First-principles data

When [Ta(C$_2$O$_4$)(OH)$_4$]⁻ + C$_2$H$_2$O$_4$ = [Ta(C$_2$O$_4$)$_2$(OH)$_2$(H$_2$O)]⁻ + H$_2$O (aqueous) (ligand, in any protonation state: oxalate) is calculated with ωB97M-V/SMD//B3LYP-D4 with 12 explicit outer waters plus a DLPNO-CCSD(T) correction found without them (remark: not checked against measurements, and ωB97M-V/SMD's mean absolute error on binding constants is 2.5 log units), the log_10 K (25 °C) is 5.7.
We ran DLPNO-CCSD(T)/CBS//B3LYP-D4 plus ωB97M-V/SMD solvation with no outer waters on the aqueous ligand substitution [Pt(OH)$_4$(H$_2$O)$_2$] + CH$_3$N$_5$ → [Pt(CH$_3$N$_5$)(OH)$_4$(H$_2$O)] + H$_2$O (ligand, in any protonation state: 5-aminotetrazolate) (remark: not checked against measurements, and ωB97M-V/SMD's mean absolute error on binding constants is 9.3 log units) and found that its log_10 K (25 °C) is 8.6.
We ran ωB97M-V/SMD//B3LYP-D4 with no outer waters on the aqueous equilibrium [Hf(OH)4(H2O)2] + C6H6O ⇌ [Hf(C6H5O)(OH)3(H2O)2] + H2O (ligand, in any protonation state: phenolate) (remark: not checked against measurements, and ωB97M-V/SMD's mean absolute error on binding constants is 9.3 log units) and found that its log_10 K (25 °C) is 1.0 and its standard molar Gibbs energy of reaction at 25 °C is -5.9 kJ mol⁻¹.
We ran ωB97M-V/SMD//B3LYP-D4 with no outer waters on the aqueous ligand exchange reaction [Ge(C$_2$H$_3$O$_2$)(OH)$_5$]²⁻ + C$_2$H$_4$O$_2$ → [Ge(C$_2$H$_3$O$_2$)$_2$(OH)$_4$]²⁻ + H$_2$O (ligand, in any protonation state: acetate) (remark: not checked against measurements, and ωB97M-V/SMD's mean absolute error on binding constants is 9.3 log units) and found that its log_10 K (25 °C) is 3.8 and its standard molar Gibbs energy of reaction at 25 °C is -21.4 kJ mol⁻¹.
We ran r2SCAN-D4/SMD//B3LYP-D4 with no outer waters on the aqueous ligand substitution [As(C$_2$H$_4$NO$_2$)(OH)$_2$] + C$_2$H$_5$NO$_2$ → [As(C$_2$H$_4$NO$_2$)$_2$(OH)] + H$_2$O (ligand, in any protonation state: glycinate) (remark: not checked against measurements, and ωB97M-V/SMD's mean absolute error on binding constants is 9.3 log units) and found that its log_10 K (25 °C) is -3.5.
When the aqueous ligand substitution [ReO$_3$(OH)(H$_2$O)] + C$_2$H$_5$NO$_2$ → [ReO$_3$(C$_2$H$_4$NO$_2$)(H$_2$O)] + H$_2$O (ligand, in any protonation state: glycinate) is calculated with ωB97M-V/SMD//B3LYP-D4 with no outer waters (remark: not checked against measurements, and ωB97M-V/SMD's mean absolute error on binding constants is 9.3 log units), the log_10 K (25 °C) is 3.6 and the standard molar Gibbs energy of reaction at 25 °C is -20.7 kJ mol⁻¹.
When MoO(OH)$_3$(H$_2$O) + C$_6$H$_6$O$_2$ = MoO(C$_6$H$_4$O$_2$)(OH)(H$_2$O) + 2 H$_2$O (aqueous) (ligand, in any protonation state: catecholate) is calculated with LC-ωPBE-D3(BJ)/SMD//B3LYP-D4 with no outer waters (remark: not checked against measurements, and ωB97M-V/SMD's mean absolute error on binding constants is 9.3 log units), the log_10 K (25 °C) is 5.4.
We ran ωB97M-V/SMD//B3LYP-D4 with 12 explicit outer waters on Ti(C$_5$H$_7$O$_2$)(OH)$_3$(H$_2$O) + C$_5$H$_8$O$_2$ = TiO(C$_5$H$_7$O$_2$)$_2$(H$_2$O) + 2 H$_2$O (aqueous) (ligand, in any protonation state: acetylacetonate) (remark: not checked against measurements, and ωB97M-V/SMD's mean absolute error on binding constants is 2.5 log units) and found that its log_10 K (25 °C) is 4.0 and its standard molar Gibbs energy of reaction at 25 °C is -23.1 kJ mol⁻¹.
We ran LC-ωPBE-D3(BJ)/SMD//B3LYP-D4 with no outer waters on the aqueous ligand substitution [CrO$_2$(OH)$_2$] + C$_2$H$_4$O$_2$ → [CrO$_3$(C$_2$H$_4$O$_2$)] + H$_2$O (ligand, in any protonation state: acetate) (remark: not checked against measurements, and ωB97M-V/SMD's mean absolute error on binding constants is 9.3 log units) and found that its log_10 K (25 °C) is -3.8.
When the aqueous ligand substitution [WO$_2$(C$_2$H$_3$O$_2$)(OH)(H$_2$O)$_2$] + C$_2$H$_4$O$_2$ → [WO$_2$(C$_2$H$_4$O$_2$)$_2$(OH)$_2$] + H$_2$O (ligand, in any protonation state: acetate) is calculated with PBE0-D3(BJ)/SMD//B3LYP-D4 with no outer waters (remark: not checked against measurements, and ωB97M-V/SMD's mean absolute error on binding constants is 9.3 log units), the log_10 K (25 °C) is -1.0.
We ran LC-ωPBE-D3(BJ)/SMD//B3LYP-D4 with no outer waters on the aqueous ligand substitution [TeO(OH)$_2$(H$_2$O)] + C$_3$H$_4$O$_4$ → [Te(C$_3$H$_3$O$_4$)(OH)$_3$] + H$_2$O (ligand, in any protonation state: malonate) (remark: not checked against measurements, and ωB97M-V/SMD's mean absolute error on binding constants is 9.3 log units) and found that its log_10 K (25 °C) is 5.4.
We ran LC-ωPBE-D3(BJ)/SMD//B3LYP-D4 with no outer waters on [Te(C$_3$H$_2$O$_4$)(OH)$_5$]⁻ + C$_3$H$_4$O$_4$ = [TeO(C$_3$H$_3$O$_4$)$_2$(OH)$_3$]⁻ + H$_2$O (aqueous) (ligand, in any protonation state: malonate) (remark: not checked against measurements, and ωB97M-V/SMD's mean absolute error on binding constants is 9.3 log units) and found that its log_10 K (25 °C) is -6.0.
We ran ωB97M-V/SMD//B3LYP-D4 with no outer waters on [WO(OH)3(H2O)2](aq) + C3H4O4 ⇌ [WO(C3H2O4)(OH)(H2O)2](aq) + 2 H2O (ligand, in any protonation state: malonate) (remark: not checked against measurements, and ωB97M-V/SMD's mean absolute error on binding constants is 9.3 log units) and found that its log_10 K (25 °C) is 6.3 and its standard molar Gibbs energy of reaction at 25 °C is -36.1 kJ mol⁻¹.
When the aqueous equilibrium [Ge(OH)5]⁻ + C4H6O5 ⇌ [Ge(C4H4O5)(OH)3]⁻ + 2 H2O (ligand, in any protonation state: L-malate) is calculated with ωB97M-V/SMD//B3LYP-D4 with 12 explicit outer waters (remark: not checked against measurements, and ωB97M-V/SMD's mean absolute error on binding constants is 2.5 log units), the log_10 K (25 °C) is 7.5 and the standard molar Gibbs energy of reaction at 25 °C is -42.9 kJ mol⁻¹.
We ran ωB97M-V/C-PCM//B3LYP-D4 with no outer waters on the aqueous ligand substitution [Sb(OH)$_3$] + H$_4$SiO$_4$ → [Sb(H$_3$SiO$_4$)(OH)$_2$] + H$_2$O (ligand, in any protonation state: silicate) (remark: not checked against measurements, and ωB97M-V/SMD's mean absolute error on binding constants is 9.3 log units) and found that its log_10 K (25 °C) is 0.2.
We ran LC-ωPBE-D3(BJ)/SMD//B3LYP-D4 with no outer waters on the reaction [WO$_3$(C$_6$H$_4$O$_2$)(H$_2$O)]²⁻ + C$_6$H$_6$O$_2$ ⇌ [WO$_2$(C$_6$H$_4$O$_2$)$_2$]²⁻ + 2 H$_2$O in aqueous solution (ligand, in any protonation state: catecholate) (remark: not checked against measurements, and ωB97M-V/SMD's mean absolute error on binding constants is 9.3 log units) and found that its log_10 K (25 °C) is 8.0.
When the aqueous equilibrium [Zr(C5H7O2)(OH)3(H2O)] + C5H8O2 ⇌ [Zr(C5H7O2)2(OH)2] + 2 H2O (ligand, in any protonation state: acetylacetonate) is calculated with LC-ωPBE-D3(BJ)/SMD//B3LYP-D4 with no outer waters (remark: not checked against measurements, and ωB97M-V/SMD's mean absolute error on binding constants is 9.3 log units), the log_10 K (25 °C) is 4.3.
When the reaction [Sb(OH)$_4$]⁻(aq) + C$_6$H$_8$O$_7$(aq) ⇌ [Sb(C$_6$H$_4$O$_7$)(H$_2$O)$_2$]⁻(aq) + 2 H$_2$O (ligand, in any protonation state: citrate) is calculated with PBE0-D3(BJ)/SMD//B3LYP-D4 with 12 explicit outer waters (remark: not checked against measurements, and ωB97M-V/SMD's mean absolute error on binding constants is 2.5 log units), the log_10 K (25 °C) is 13.2.
We ran LC-ωPBE-D3(BJ)/SMD//B3LYP-D4 with no outer waters on [NbO(O$_2$)$_2$(H$_2$O)$_2$]⁻ + H$_2$O$_2$ = [Nb(O$_2$)$_3$(H$_2$O)$_2$]⁻ + H$_2$O (aqueous) (ligand, in any protonation state: peroxide) (remark: not checked against measurements, and ωB97M-V/SMD's mean absolute error on binding constants is 9.3 log units) and found that its log_10 K (25 °C) is 2.4.
We ran ωB97M-V/SMD//B3LYP-D4 with 12 explicit outer waters plus a DLPNO-CCSD(T) correction found without them on the reaction [Ge(OH)$_6$]²⁻ + C$_2$H$_6$O$_2$ ⇌ [Ge(C$_2$H$_4$O$_2$)(OH)$_4$]²⁻ + 2 H$_2$O in aqueous solution (ligand, in any protonation state: ethylene glycol) (remark: not checked against measurements, and ωB97M-V/SMD's mean absolute error on binding constants is 2.5 log units) and found that its log_10 K (25 °C) is 4.6.
When the aqueous ligand exchange reaction [MoO$_3$(C$_3$H$_2$O$_4$)(H$_2$O)]²⁻ + C$_3$H$_4$O$_4$ → [MoO$_2$(C$_3$H$_2$O$_4$)(C$_3$H$_3$O$_4$)(OH)]²⁻ + H$_2$O (ligand, in any protonation state: malonate) is calculated with ωB97M-V/C-PCM//B3LYP-D4 with no outer waters (remark: not checked against measurements, and ωB97M-V/SMD's mean absolute error on binding constants is 9.3 log units), the log_10 K (25 °C) is 8.6.
When the aqueous complexation of [MoO(OH)$_3$(H$_2$O)] by C$_2$H$_4$O$_2$ to produce [MoO(C$_2$H$_3$O$_2$)(OH)$_2$(H$_2$O)$_2$] (ligand, in any protonation state: acetate) is calculated with ωB97M-V/SMD//B3LYP-D4 with no outer waters (remark: not checked against measurements, and ωB97M-V/SMD's mean absolute error on binding constants is 9.3 log units), the log_10 K (25 °C) is -0.1 and the standard molar Gibbs energy of reaction at 25 °C is 0.8 kJ mol⁻¹.
When the aqueous ligand substitution [RuO(OH)$_4$] + H$_3$PO$_4$ → [RuO$_2$(H$_2$PO$_4$)(OH)(H$_2$O)] + H$_2$O (ligand, in any protonation state: phosphate) is calculated with r2SCAN-D4/SMD//B3LYP-D4 with no outer waters (remark: not checked against measurements, and ωB97M-V/SMD's mean absolute error on binding constants is 9.3 log units; a closed shell was kept, though an open one is lower), the log_10 K (25 °C) is -2.9.
When Hf(OH)$_4$(H$_2$O)$_2$ + C$_4$H$_6$O$_4$ = Hf(C$_4$H$_4$O$_4$)(OH)$_2$(H$_2$O)$_2$ + 2 H$_2$O (aqueous) (ligand, in any protonation state: succinate) is calculated with ωB97M-V/SMD//B3LYP-D4 with 12 explicit outer waters (remark: not checked against measurements, and ωB97M-V/SMD's mean absolute error on binding constants is 2.5 log units), the log_10 K (25 °C) is 5.9 and the standard molar Gibbs energy of reaction at 25 °C is -33.4 kJ mol⁻¹.
When the aqueous ligand substitution [NbO(C$_6$H$_5$O$_2$)(OH)$_2$(H$_2$O)] + C$_6$H$_6$O$_2$ → [Nb(C$_6$H$_4$O$_2$)(C$_6$H$_5$O$_2$)(OH)$_2$(H$_2$O)] + H$_2$O (ligand, in any protonation state: catecholate) is calculated with r2SCAN-D4/SMD//B3LYP-D4 with 12 explicit outer waters (remark: not checked against measurements, and ωB97M-V/SMD's mean absolute error on binding constants is 2.5 log units), the log_10 K (25 °C) is 2.7.
When the aqueous equilibrium [B(H3SiO4)(OH)2] + H4SiO4 ⇌ [B(H3SiO4)2(OH)] + H2O (ligand, in any protonation state: silicate) is calculated with ωB97M-V/C-PCM//B3LYP-D4 with no outer waters (remark: not checked against measurements, and ωB97M-V/SMD's mean absolute error on binding constants is 9.3 log units), the log_10 K (25 °C) is -1.9.
When the aqueous ligand exchange reaction [Hf(OH)$_6$]²⁻ + C$_6$H$_5$NO$_2$ → [Hf(C$_6$H$_4$NO$_2$)(OH)$_5$]²⁻ + H$_2$O (ligand, in any protonation state: picolinate) is calculated with r2SCAN-D4/SMD//B3LYP-D4 with 12 explicit outer waters (remark: not checked against measurements, and ωB97M-V/SMD's mean absolute error on binding constants is 2.5 log units; a structure keeps a stray imaginary mode), the log_10 K (25 °C) is 4.5.
When Ru(OH)$_4$(H$_2$O)$_2$ + C$_2$H$_8$O$_7$P$_2$ = Ru(C$_2$H$_5$O$_7$P$_2$)(OH)(H$_2$O)$_2$ + 3 H$_2$O (aqueous) (ligand, in any protonation state: 1-hydroxyethane-1,1-diphosphonate) is calculated with LC-ωPBE-D3(BJ)/SMD//B3LYP-D4 with no outer waters (remark: not checked against measurements, and ωB97M-V/SMD's mean absolute error on binding constants is 9.3 log units), the log_10 K (25 °C) is 19.2.
When the conversion of [As(HPO$_4$)(OH)$_4$]⁻ and H$_3$PO$_4$ into [As(H$_2$PO$_4$)$_2$(OH)$_4$]⁻ in water (ligand, in any protonation state: phosphate) is calculated with r2SCAN-D4/SMD//B3LYP-D4 with no outer waters (remark: not checked against measurements, and ωB97M-V/SMD's mean absolute error on binding constants is 9.3 log units), the log_10 K (25 °C) is 2.1.
We ran ωB97M-V/C-PCM//B3LYP-D4 with no outer waters on [Hf(OH)$_2$(H$_2$O)$_6$]²⁺ + C$_2$H$_4$O$_3$ = [Hf(C$_2$H$_2$O$_3$)(H$_2$O)$_6$]²⁺ + 2 H$_2$O (aqueous) (ligand, in any protonation state: glycolate) (remark: not checked against measurements, and ωB97M-V/SMD's mean absolute error on binding constants is 9.3 log units) and found that its log_10 K (25 °C) is 4.5.
We ran ωB97M-V/SMD//B3LYP-D4 with no outer waters on the reaction [TaO(OH)$_4$(H$_2$O)]⁻(aq) + C$_2$H$_6$O$_2$(aq) ⇌ [Ta(C$_2$H$_4$O$_2$)(OH)$_4$]⁻(aq) + 2 H$_2$O (ligand, in any protonation state: ethylene glycol) (remark: not checked against measurements, and ωB97M-V/SMD's mean absolute error on binding constants is 9.3 log units) and found that its log_10 K (25 °C) is 4.6 and its standard molar Gibbs energy of reaction at 25 °C is -26.0 kJ mol⁻¹.
We ran r2SCAN-D4/SMD//B3LYP-D4 with no outer waters on [TiO(H$_2$O)$_5$]²⁺ + C$_2$H$_6$O$_2$ = [TiO(C$_2$H$_6$O$_2$)(H$_2$O)$_3$]²⁺ + 2 H$_2$O (aqueous) (ligand, in any protonation state: ethylene glycol) (remark: not checked against measurements, and ωB97M-V/SMD's mean absolute error on binding constants is 9.3 log units) and found that its log_10 K (25 °C) is 0.8.